[GGA-PBEsol] Nb (niobium) (No. 229), substitutional Os on the Nb site at the 1/2⟨111⟩ screw dislocation, Burgers vector 1/2⟨111⟩, line along ⟨111⟩, one defect per 8.5 Å of line: dNN(Os) at the dislocation core = 2.70 Å, Löwdin charge on Os at the dislocation core = 0.21 e, core-centre distance of the minimum-energy site = 8.9 Å, excess Voronoi volume of its most stable site in the clean dislocation core = -0.6 %
[GGA-PBEsol] Ru (ruthenium) (No. 194), Os substituting for Ru at the basal ⟨a⟩ edge dislocation, Burgers vector 1/3⟨11-20⟩, line along ⟨1-100⟩, glide plane (0001), one defect per 9.3 Å of line: dNN(Os) at the dislocation core = 2.55 Å, Löwdin charge on Os at the dislocation core = 0.23 e, core-centre distance of the minimum-energy site = 3.9 Å, excess Voronoi volume of its most stable site in the clean dislocation core = 4.0 %